Calculated properties

* amorphous Sb32As13Te55: r2SCAN+rVV10 (remark: a learned potential made the glass) harmonic specific heat at 500 K 0.208 kJ/(kg K), harmonic specific heat at 600 K 0.208 kJ/(kg K)
* amorphous Co65Fe15B13Ta7: r²SCAN (remark: a learned potential made the glass) harmonic specific heat at 500 K 0.392 kJ/(kg K), harmonic specific heat at 600 K 0.397 kJ/(kg K)